Computed values

Q: What does r²SCAN and HSE06 give for monoclinic GdNbO4 (#13)?
A: The frequency of the highest polar LO mode is 849 cm^-1.

Task: estimate the DFT-r2SCAN result for orthorhombic ordered BaHf0.75Ti0.25O3 (#38).
Answer: frequency of the highest polar LO mode 728 cm^-1

Task: estimate the DFT-r2SCAN result for kyanite (Al2SiO5) (P-1).
Answer: frequency of the highest polar LO mode 1095 cm^-1

Task: estimate the DFT-r2SCAN result for monoclinic Ca2MgMoO6 (#14).
Answer: frequency of the highest polar LO mode 774 cm^-1

Task: estimate the DFT-r2SCAN result for cubic BaCaO6SeSr (#216).
Answer: frequency of the highest polar LO mode 720 cm^-1

Task: estimate the DFT-r2SCAN result for orthorhombic N6Sr (#70).
Answer: frequency of the highest polar LO mode 2247 cm^-1

Q: What does r²SCAN+U and HSE06 give for cubic Al4Mn3O12Y (#204)?
A: The frequency of the highest polar LO mode is 788 cm^-1.

Q: What does DFT-r2SCAN give for trigonal B2F2O3Sn (#157)?
A: The frequency of the highest polar LO mode is 1203 cm^-1.